formula, space group, system, theory, energy of formation [eV]
CaInAlS4, Cmcm, "neutral In-on-Al antisite, 28-atom cell, from the pure elements", PET-OMat-S (machine-learned potential), 1.4
AuCu5Sn4Bi2, P3m1, "neutral Sn vacancy (site 3 of 4), 36-atom cell, from the pure elements", GGA-PBEsol, 1.7